compound	system	functional	remark	result
TiN(001)/monoclinic HfO₂(010)/TiN(001) capacitor with excess oxygen (3.7 atoms/nm²)	O atom (bonded to 1 Al at 1.87 Å, 2 Hf at 2.08 to 2.56 Å and 1 Ti at 2.08 Å; bonded to the added Al; 2.0 Å into the monoclinic HfO2(010) from the electrode's outer plane) at Al on N's site (2.4 Å into the monoclinic HfO2(010) from the electrode's outer plane) in a stack	LAK ΔSCF on r²SCAN geometries	atoms' shifts narrowly missed their lab check; one small model of the interface; includes a wider rearrangement of the stack; atoms move off their sites; the oxide's binding energies are probably too high	binding energy of the oxygen 1s core level from the Fermi energy, calibrated using one experimental line 531.21 eV
adsorbate-free Ge(100) with buckled Ge-Ge dimers in a p(2×2) arrangement	O atom (bonded to Mo, and to Ge of the surface) of intact adsorbed MoO2Cl2, surface coverage 0.78 nm⁻²	r²SCAN ΔSCF on r²SCAN+rVV10 geometries	its lab check passed, but had no case like this; less sure, as electrons probably drifted into a level that the hole pulls down	O 1s core ionization energy (relative to the vacuum level of the surface with no adsorbate, calibrated using one experimental peak) 535.60 eV
amorphous Al2O3 with 7.2 OH per nm²	surface O atom (bonded to H and Al; accepting an H bond from O; 0.5 Å below the surface's top heavy atom)	PBEsol ΔSCF on r²SCAN+rVV10 geometries	one small patch, and a learned potential made the glass; the surface is metastable, as it has a lower form	EB(O 1s) (E_vac = 0, calibrated to one experimental line) 537.18 eV; O 1s relative binding energy (substrate line set to zero) 1.14 eV
HfO₂ (amorphous, 6.7 surface OH per nm²)	O atom (bonded to O and 2 Hf of the surface) of adsorbed atomic O, surface coverage 0.84 nm⁻²	r²SCAN ΔSCF on r²SCAN+rVV10 geometries	its lab check passed, but had no case like this; one small patch, and a learned potential made the glass; a bond of the surface opens; less sure, as electrons probably drifted into a level that the hole pulls down	O 1s core ionization energy (relative to the vacuum level of the surface with no adsorbate, calibrated using one experimental peak) 536.44 eV; O 1s relative binding energy (substrate line set to zero) 2.10 eV; core-hole screening contribution to the O 1s BE shift relative to the substrate signal 0.27 eV
pristine MgO (100) facet	O atom (bonded to Mo, and to Mg of the surface; O-Mo 1.71 Å, O-surface Mg 2.18 Å) of intact adsorbed MoO2Cl2, surface coverage 0.71 nm⁻²	HSE06 ΔSCF on r²SCAN+rVV10 geometries	its lab check passed, but had no case like this; a bond of the surface opens; less sure, as electrons probably drifted into a level that the hole pulls down	O 1s core ionization energy (relative to the vacuum level of the surface with no adsorbate, calibrated using one experimental peak) 535.85 eV; O 1s relative binding energy (substrate line set to zero) 2.16 eV
amorphous Al₂O₃ sandwiched between two W(110) electrodes	O atom (bonded to 4 Al at 1.87 to 2.05 Å; 3.7 Å into the amorphous Al2O3 from the electrode's outer plane) in a stack	PBEsol ΔSCF on r²SCAN geometries	atoms' shifts narrowly missed their lab check; one small model of the interface; the stack has a lower, rebuilt form; the oxide's binding energies are probably too high	binding energy of the oxygen 1s core level from the Fermi energy, calibrated using one experimental line 532.19 eV
bare a-InGaZnO₄	surface O atom (bonded to Ga, and to Si of the adsorbate; 0.2 Å below the adsorbate-free surface's top heavy atom) beside reacted SiCl4 (split into Cl3Si (on O and Zn) and Cl (on Ga)), surface coverage 0.86 nm⁻²	PBEsol ΔSCF on r²SCAN+rVV10 geometries	its lab check passed, but had no case like this; one small patch, and a learned potential made the glass; other products may be lower	O 1s core ionization energy (relative to the vacuum level of the surface with no adsorbate, calibrated using one experimental peak) 537.35 eV; O 1s relative binding energy (substrate line set to zero) 1.26 eV
Ru(0001) slab with an ordered (2×2) overlayer of O adatoms in threefold hcp positions (¼ monolayer)	surface O atom (bonded to 3 Ru, and to B of the adsorbate; 0.1 Å above the adsorbate-free surface's top heavy atom) beside intact adsorbed BF3, surface coverage 0.99 nm⁻²	RPBE ΔSCF on r²SCAN+rVV10 geometries	its lab check passed, but had no case like this	binding energy Eb of the oxygen 1s level with respect to the Fermi energy after calibration to one experimental line 530.80 eV
dried amorphous SiO2, with strained, exposed Si and 1.4 free OH per nm²	surface O atom (bonded to Si, and to C of the adsorbate; 0.2 Å below the adsorbate-free surface's top heavy atom) beside reacted acetone (inserted into a surface Si-O bond), coverage 0.69 per nm²	r²SCAN ΔSCF on r²SCAN+rVV10 geometries	its lab check passed, but had no case like this; one small patch, and a learned potential made the glass; the surface is metastable, as it has a lower form; other products may be lower	O 1s core ionization energy (relative to the vacuum level of the surface with no adsorbate, calibrated using one experimental peak) 537.95 eV; O 1s relative binding energy (substrate line set to zero) -0.22 eV; initial-state part of BE(O 1s) − BE(substrate O 1s) -0.19 eV; core-hole screening contribution to the O 1s BE shift relative to the substrate signal -0.03 eV
O(2×1)/Mo(110) with threefold-hollow adsorption at θ_O = 0.5	surface O atom (bonded to 3 Mo, and to W of the adsorbate; 0.1 Å above the adsorbate-free surface's top heavy atom) beside intact adsorbed WF6, surface coverage 0.89 nm⁻²	RPBE ΔSCF on r²SCAN+rVV10 geometries	its lab check passed, but had no case like this	binding energy Eb of the oxygen 1s level with respect to the Fermi energy after calibration to one experimental line 531.27 eV
pristine InP (110) facet	O atom (in ClMoO2; bonded to Mo, and to In of the surface; one of 2 alike) of the adsorbed product of the step MoO2Cl2 → MoO2Cl* + Cl*, surface coverage 0.68 nm⁻²	HSE06 ΔSCF on r²SCAN+rVV10 geometries	its lab check passed, but had no case like this; the product may have lower forms; less sure, as electrons probably drifted into a level that the hole pulls down	O 1s core ionization energy (relative to the vacuum level of the surface with no adsorbate, calibrated using one experimental peak) 536.03 eV
silicon (100) surface (2×1) whose dimers each carry one hydrogen atom and one OH group, with all the groups on the same side of the row	surface O atom (bonded to H and Si, and to Hf of the adsorbate; level with the adsorbate-free surface's top heavy atom) beside the adsorbed product of the step O-H* + HfCl4 → O-HfCl3* + HCl, surface coverage 0.85 nm⁻²	HSE06 ΔSCF on r²SCAN+rVV10 geometries	its lab check passed, but had no case like this; the product may have lower forms	O 1s core ionization energy (relative to the vacuum level of the surface with no adsorbate, calibrated using one experimental peak) 537.29 eV
amorphous ZrO₂/amorphous Al₂O₃ heterostructure	mean line of the regular O atoms inside the amorphous Al2O3 in a stack	HSE06 ΔSCF	one small model of the interface; includes this model's interface dipole	EB(O 1s) with respect to the VBM of a-ZrO₂, calibrated with a single experimental peak 528.09 eV
amorphous layers of HfO₂ and SiO₂ between TiN(001) contacts with 1.7 × 10¹⁴ cm⁻² of additional oxygen	mean line of the regular O atoms 3 to 5.5 Å from the metal in the amorphous SiO2 in a stack	r²SCAN ΔSCF	one small model of the interface; the oxide's binding energies are probably too high	binding energy of the oxygen 1s core level from the Fermi energy, calibrated using one experimental line 532.67 eV
pristine Rh(111)	O atom (bonded to C and Si) of intact adsorbed Si(OEt)4, surface coverage 1.01 nm⁻²	r²SCAN ΔSCF on r²SCAN+rVV10 geometries	its lab check passed, but had no case like this; the hole is probably overscreened in this small cell; a charge-transfer final state, so the main line may lie higher	binding energy Eb of the oxygen 1s level with respect to the Fermi energy after calibration to one experimental line 533.51 eV
clean NiSi(010) (Pnma setting, b the shortest axis)	O atom (in OH; bonded to H, and to Si of the surface) of reacted CF3COOH (split into OH (on Si) and C2F3O (on Ni and Si)), surface coverage 0.89 nm⁻²	RPBE ΔSCF on r²SCAN+rVV10 geometries	its lab check passed, but had no case like this; the thin slab distorts; the surface is metastable, as it has a lower form; other products may be lower	binding energy Eb of the oxygen 1s level with respect to the Fermi energy after calibration to one experimental line 531.26 eV
hydroxylated β-Ga2O3(010), with 5.8 terminal OH and 5.8 bridging OH per nm²	surface O atom (bonded to H and 2 Ga, and to Hf of the adsorbate; donating an H bond to O; 1.8 Å below the adsorbate-free surface's top heavy atom) beside the adsorbed product of the step O-H* + Hf(NMe2)4 → O-Hf(NMe2)3* + HNMe2, coverage 0.73 per nm²	r²SCAN ΔSCF on r²SCAN+rVV10 geometries	its lab check passed, but had no case like this; the product may have lower forms	O 1s core ionization energy (relative to the vacuum level of the surface with no adsorbate, calibrated using one experimental peak) 537.29 eV; O 1s relative binding energy (substrate line set to zero) 1.55 eV; initial-state part of BE(O 1s) − BE(substrate O 1s) 1.07 eV; core-hole screening contribution to the O 1s BE shift relative to the substrate signal 0.48 eV
amorphous Al₂O₃ film with TiN(001) top and bottom electrodes	O atom (bonded to 2 Al at 1.76 to 1.79 Å and 1 Ti at 2.18 Å; 2.1 Å into the amorphous Al2O3 from the electrode's outer plane) in a stack	LAK ΔSCF on r²SCAN geometries	atoms' shifts narrowly missed their lab check; one small model of the interface; the stack has a lower, rebuilt form; the oxide's binding energies are probably too high	binding energy of the oxygen 1s core level from the Fermi energy, calibrated using one experimental line 531.28 eV
Si₀.₅Ge₀.₅(100) with all dimers as OH–Si–Ge–H, alternating in orientation along the row	O atom (in CO2; bonded to C; accepting an H bond from O) of reacted CO2 (inserted into a surface Ge-Si bond), surface coverage 0.82 nm⁻²	r²SCAN ΔSCF on r²SCAN+rVV10 geometries	one random arrangement of the alloy; other products may be lower; less sure, as electrons probably drifted into a level that the hole pulls down	O 1s core ionization energy (relative to the vacuum level of the surface with no adsorbate, calibrated using one experimental peak) 535.91 eV
amorphous Si3N4 with 4.3 NH2 and 4.3 NH per nm²	O atom (in C5HF6O2, which has no bond to the surface; bonded to C; accepting an H bond from N; one of 2 alike) of reacted hexafluoroacetylacetone (enol) (split into C5HF6O2 (with no bond to the surface) and H (on N)), coverage 0.86 per nm²	HSE06 ΔSCF on r²SCAN+rVV10 geometries	its lab check passed, but had no case like this; one small patch, and a learned potential made the glass; the surface is metastable, as it has a lower form; other products may be lower	O 1s core ionization energy (relative to the vacuum level of the surface with no adsorbate, calibrated using one experimental peak) 535.15 eV
hydroxylated wurtzite ZnO(0001) (5.6 bridging OH/nm²)	surface O atom (bonded to H and 3 Zn; level with the surface's top heavy atom; one of 6 alike)	r²SCAN ΔSCF on r²SCAN+rVV10 geometries	the slab has an unscreened polarization field	EB(O 1s) (E_vac = 0, calibrated to one experimental line) 534.63 eV; core-hole screening contribution to the O 1s BE shift relative to the substrate signal 1.01 eV
hydroxylated monoclinic ZrO₂ (1̄11) facet with 4.5 μ-OH groups per nm²	surface O atom (bonded to H and 2 Zr, and to Hf of the adsorbate; 0.2 Å below the adsorbate-free surface's top heavy atom) beside the adsorbed product of the step O-HfCl3* + H2O → O-HfCl2(OH)* + HCl (earlier: HfCl4 binds at O-H and loses Cl as HCl), surface coverage 0.75 nm⁻²	PBEsol ΔSCF on r²SCAN+rVV10 geometries	its lab check passed, but had no case like this; the product may have lower forms	O 1s core ionization energy (relative to the vacuum level of the surface with no adsorbate, calibrated using one experimental peak) 536.79 eV; O 1s relative binding energy (substrate line set to zero) 1.96 eV
pristine Co(0001)	O atom (bonded to C; one of 3 alike) of intact adsorbed Mo(CO)6, surface coverage 1.19 nm⁻²	PBEsol ΔSCF on r²SCAN+rVV10 geometries	its lab check passed, but had no case like this; at best metastable, as a reacted form is lower; a charge-transfer final state, so the main line may lie higher	binding energy Eb of the oxygen 1s level with respect to the Fermi energy after calibration to one experimental line 532.42 eV
distorted cubic TaN(100) without adsorbates	O atom (in C5H7O; bonded to C, and to Ta of the surface) of reacted acetylacetone (enol) (split into C5H7O (on Ta) and OH (on Ta)), surface coverage 0.65 nm⁻²	PBEsol ΔSCF on r²SCAN+rVV10 geometries	its lab check passed, but had no case like this; the thin slab distorts; the surface is metastable, as it has a lower form; the slab is probably too thin, so it may be 0.4 eV off; other products may be lower	binding energy Eb of the oxygen 1s level with respect to the Fermi energy after calibration to one experimental line 531.65 eV
SiO₂/GaN(11̄00) stack	mean line of the regular O atoms inside the amorphous SiO2 in a stack	r²SCAN ΔSCF on HSE06 geometries	one small model of the interface	oxygen 1s core-electron binding energy (ref. GaN VBM, single-line experimental calibration) 530.36 eV
amorphous HfO2 between TaN(001) electrodes	O atom (bonded to 3 Hf at 1.99 to 2.52 Å; 4.1 Å into the amorphous HfO2 from the electrode's outer plane) in a stack	LAK ΔSCF on r²SCAN geometries	atoms' shifts narrowly missed their lab check; one small model of the interface; the oxide's binding energies are probably too high	binding energy of the oxygen 1s core level from the Fermi energy, calibrated using one experimental line 531.21 eV
pristine W(110)	O atom (in ClMoO2; bonded to Mo, and to W of the surface; one of 2 alike) of reacted MoO2Cl2 (split into ClMoO2 (on W) and Cl (on W)), surface coverage 0.88 nm⁻²	PBEsol ΔSCF on r²SCAN+rVV10 geometries	its lab check passed, but had no case like this; other products may be lower	binding energy Eb of the oxygen 1s level with respect to the Fermi energy after calibration to one experimental line 530.23 eV
pristine AlN (101̄0) facet	O atom (bonded to C, and to Al of the surface) of intact adsorbed HCOOH, surface coverage 1.08 nm⁻²	PBEsol ΔSCF on r²SCAN+rVV10 geometries	its lab check passed, but had no case like this; at best metastable, as a reacted form is lower	O 1s core ionization energy (relative to the vacuum level of the surface with no adsorbate, calibrated using one experimental peak) 535.57 eV